Simulation summary

| compound | symmetry | case | method | result |
|---|---|---|---|---|
| Fe5CoPd2N2 | I4/mmm | - | r²SCAN | maximum local magnetic moment 2.75 μB; saturation magnetisation μ_0M_s 1.70 T; spin polarization ratio at the Fermi energy (absolute value) 74 %; energy by which FM order is favored over the best competing order 66 meV per magnetic atom |
| V2Ru3Sb | P-3m1 | (0001) surface | PBEsol | WF 4.61 eV |